Computed values

The complex formed by Zr replacing La and Y replacing La in hexagonal La₂O₃ (charge -1, atom: Y with 6 O at 2.21 to 2.45 Å, part of the defect) was studied in PBEsol ΔSCF on r²SCAN geometries (remark: such values missed their lab check, which had only other elements), where its Y 3d XPS chemical shift vs. Y on the La site (q = 0) equals -0.51 eV.
An O atom (bonded to 2 In and 1 Zn; 3.30 Å from the defect) at interstitial H (charge +1; as a hydroxyl; nearest metals In at 2.7 Å, In at 2.8 Å, Zn at 2.8 Å, In at 2.9 Å and In at 3.1 Å) in indium zinc oxide (amorphous, 2 In per 1 Zn) was studied in r2SCAN meta-GGA (remark: such values missed their lab check; a learned potential made the glass), where its ¹⁷O quadrupolar coupling constant C_Q equals 4.54 MHz and its EFG asymmetry parameter η equals 0.14.
Mn replacing Mg in MgZnO₂ in Pmc2₁, No. 26 (an ordered alloy) was studied in r2SCAN meta-GGA, where its nearest-neighbour distance dNN of Mn (neighbour: O), charge 0 equals 2.04 Å and its off-center displacement of Mn (charge state 0) equals 0.01 Å.
Vanadium replacing Si in MoSi₂ in I4/mmm, No. 139 (rich limits set by the pure elements or spontaneous vacancies, ignoring other compounds) was studied in PBEsol on r²SCAN geometries (remark: not checked against measurements; may not be converged with the cell's size), where its solution energy of V under Mo-rich conditions, relative to bulk V equals 1.21 eV and its solution energy of V under Si-rich conditions, relative to bulk V equals 2.11 eV.
the wet-etch scission of the Si-N bond in the silicon-rich nitride cluster Si(SiH₃)₂(NH₂)-NHSiH₃ by HF (3 further explicit waters, etchant at 1 mol/L, an alternative to the lowest path found, associative path) was studied in PBE0-D3(BJ)/SMD//B3LYP-D4 (remark: this method missed its lab check; rough, as a constrained structure stands in for a saddle; ωB97M-V's Si-N barriers are far below those from measured etch rates), where its activation free energy at 25 °C (largest rise from the reactants or any earlier minimum) equals 71.7 kJ mol⁻¹.
Within PBEsol on HSE06 geometries, an N vacancy (charge -1; 2.2 Å into the amorphous Si3N4 from the interface; nearest its centre are Si at 1.1 Å, Si at 1.6 Å and Si at 2.1 Å) in a stack of Si3N4 on Si(111) (remark: atoms' shifts narrowly missed their lab check; one small model of the interface) is found to have a defect-induced initial-state N 1s core-level shift for one atom 3.4 Å from the defect center of -1.14 eV, a defect-induced initial-state Si 2p core-level shift for one atom 3.5 Å from the defect center of -0.37 eV and a defect-induced initial-state N 1s core-level shift for one atom 3.5 Å from the defect center of -0.34 eV.
Within harmonic transition-state theory on optB88-vdW//rev-vdW-DF2, the reaction Ru(EtCp)2* → Ru(EtCp)* + (EtCp)* on Ru(10-15) (remark: the same calculation in rev-vdW-DF2 missed its lab check on barriers; an adsorbate's ring lies on the surface, and has nearly left its metal) is found to have a lg(k_fwd/s⁻¹) at 200 °C of 12.5, a lg(k_fwd/s⁻¹) at 300 °C of 12.5, a lg(k_fwd/s⁻¹) at 400 °C of 12.5 and a log10 of the reverse reaction rate per site in s⁻¹ at unit coverages and 300 °C of -7.3.
the reaction PFO* → PO* + F* on Co(0001) was studied in harmonic transition-state theory on optB88-vdW//rev-vdW-DF2 (remark: the same calculation in rev-vdW-DF2 missed its lab check on barriers), where its lg(k_fwd/s⁻¹) at 200 °C equals 5.9, its lg(k_fwd/s⁻¹) at 300 °C equals 7.3, its lg(k_fwd/s⁻¹) at 400 °C equals 8.2 and its log10 of the reverse reaction rate per site in s⁻¹ at unit coverages and 300 °C equals 6.1.